| formula | case | theory | remark | partial charge of the reacting Ta atom at the transition state from Bader analysis [e] | partial charge of the reacting H atom at the transition state from Bader analysis [e] |
|---|---|---|---|---|---|
| amorphous Ta$_{2}$O$_{5}$ with 4.7 OH/nm² | reaction BuPO3H2 → O2P(OH)Bu* + H* (by O-H scission; BuPO3H2 = butylphosphonic acid), cell footprint 1.27 nm² | r²SCAN+rVV10 | one patch of a glass that a learned potential made; the slab has a lower form | 3.07 | 0.66 |